DFT results

Compound  Space group  Functional  Remark  Result
L21 Ni2CuSn  -  the RPA on formation and cohesion (on PBEsol's orbitals)  from white Sn  formation energy by the RPA -0.18 eV per atom
PdS2O7  #14  r²SCAN  -  density 3.55 g/cm³; energy above competing phases -15 meV/atom; cohesive energy 4.09 eV/atom